Computed values

With AM05, we obtain for gold on the tantalum site in C40 TaSi2 (16.7% Au) a density of states within about 0.4 eV of the Fermi energy of 0.303 states/eV per atom. With r2SCAN, we obtain for zinc on the magnesium site in Mg2La3Au3Sn (Amm2) (1 in 8) a density of states within about 0.4 eV of the Fermi energy of 0.597 states/eV per atom. Calculations on Mo2ReS5Te (Cm) with r²SCAN+SOC yield a density of states within about 0.4 eV of the Fermi energy of 0.319 states/eV per atom. Calculations on Cu2Al3 (P-3m1) with HSEsol yield a density of states within about 0.4 eV of the Fermi energy of 0.207 states/eV per atom. With r²SCAN+D3(BJ), we obtain for a neutral gallium-on-palladium antisite defect in YRh2PdGa4 (R-3m) (32-atom cell) a density of states within about 0.4 eV of the Fermi energy of 0.422 states/eV per atom. Calculations on Sr3InO (Pm-3m) with AM05 yield a density of states within about 0.4 eV of the Fermi energy of 0.637 states/eV per atom. Calculations on TiCu2Ag2Al (Amm2) with PBEsol yield a density of states within about 0.4 eV of the Fermi energy of 0.379 states/eV per atom and a ΔH_mix relative to TiCu4Al (Cmmm) and TiAg4Al (Cmmm) of 31.15 meV/atom. With r2SCAN, we obtain for a neutral oxygen vacancy (next to 3 Rh and 1 Zn) in MgRh3Zn2O8 (R-3m) (28-atom cell) a density of states within about 0.4 eV of the Fermi energy of 0.466 states/eV per atom. Calculations on La3Ag2NiGaSn2 (Amm2) with r2SCAN yield a density of states within about 0.4 eV of the Fermi energy of 0.584 states/eV per atom and a ΔH_mix relative to La3Ag2NiSn3 (P-62m) and La3Ag2NiGa3 (P-62m) of -3.372 meV/atom. Calculations on Zr2VAl3 (R-3m) with r2SCAN yield a density of states within about 0.4 eV of the Fermi energy of 0.829 states/eV per atom. Calculations on Ga substituting for Al in SrRhAl4Si2 (P4/mmm) (1 in 16) with HSE06 yield a density of states within about 0.4 eV of the Fermi energy of 0.183 states/eV per atom. Calculations on the neutral gallium self-interstitial in SrAg3Ga (I4mm) (25-atom cell) with r²SCAN+SOC yield a density of states within about 0.4 eV of the Fermi energy of 0.390 states/eV per atom. Calculations on lutetium on the tungsten site in WAlO4 (Cmmm) (1 in 4) with HISS (remark: doubtful: the average over energy may be far from the value at the Fermi level itself, and can even change the other way) yield a density of states within about 0.4 eV of the Fermi energy of 0.116 states/eV per atom. Calculations on Au substituting for Cu (site 1 of 2) in PtCu6Zn (P-6m2) (1 in 18) with HSE06 yield a density of states within about 0.4 eV of the Fermi energy of 0.261 states/eV per atom. With r2SCAN, we obtain for aluminum on the zinc site in Au7Zn (Fm-3m) (1 in 4) a density of states within about 0.4 eV of the Fermi energy of 0.296 states/eV per atom. Calculations on the neutral oxygen self-interstitial in Pb2FeNbO6 (Amm2) (30-atom cell) with r2SCAN (remark: not the ground state) yield a density of states within about 0.4 eV of the Fermi energy of 0.193 states/eV per atom, a spin polarisation in the vicinity of the Fermi level of 38.75 %, a total magnetization of the cell of 13.08 μ_B and a largest local spin magnetic moment μ_spin of 3.702 μ_B. Calculations on a neutral zirconium vacancy (site 3 of 3) in Zr3TiNb2N6 (P1) (24-atom cell) with PBEsol yield a density of states within about 0.4 eV of the Fermi energy of 0.309 states/eV per atom. With rMS-RPBEl, we obtain for IrNiCu2Al4 (Cmm2) a density of states within about 0.4 eV of the Fermi energy of 0.280 states/eV per atom. Calculations on hafnium on the ytterbium site (20-fold site) in YbCuAl2 (C2/m) (1 in 9) with PBEsol (remark: doubtful: two programs disagree under PBEsol) yield a density of states within about 0.4 eV of the Fermi energy of 2.270 states/eV per atom. Calculations on Mn substituting for Nb in TaNbC2 (P-6m2) (1 in 8) with r2SCAN yield a density of states within about 0.4 eV of the Fermi energy of 0.348 states/eV per atom, a spin polarisation in the vicinity of the Fermi level of 1.32 %, a total magnetization of the cell of 4.492 μ_B and a largest local spin magnetic moment μ_spin of 3.539 μ_B. Calculations on silver on the antimony site (site 3 of 3) in hexagonal Sb2Te (P-3m1) (16.7% Ag) with HSE06 yield a density of states within about 0.4 eV of the Fermi energy of 0.435 states/eV per atom. With PBEsol, we obtain for zinc on the gallium site (4-fold site) in Ga3S4 (I4_1/amd) (1 in 12) a density of states within about 0.4 eV of the Fermi energy of 0.221 states/eV per atom. Calculations on LaScGa2 (P4/mmm) with HSE06 yield a density of states within about 0.4 eV of the Fermi energy of 0.453 states/eV per atom. With PBEsol, we obtain for VS (Pnma) a density of states within about 0.4 eV of the Fermi energy of 0.859 states/eV per atom.